According to harmonic transition-state theory on r2SCAN+rVV10//rev-vdW-DF2, Al(CH3CH(CH2)CH3)2Cl* decomposition to Al(CH3CH(CH2)CH3)Cl* and CH3CH(CH2)CH3* on the Al-terminated (100) surface of NiAl (remark: the same calculation in rev-vdW-DF2 missed its lab check on barriers) has a base-10 logarithm of the forward reaction rate constant in s⁻¹ at 200 °C of 8.3, a base-10 logarithm of the forward reaction rate constant in s⁻¹ at 300 °C of 9.1, a base-10 logarithm of the forward reaction rate constant in s⁻¹ at 400 °C of 9.6, a log10 of the backward rate constant in site⁻¹ s⁻¹ at 300 °C and unit coverages of 4.5 and a log10 of the reactive sticking probability at 300 °C of 0.0.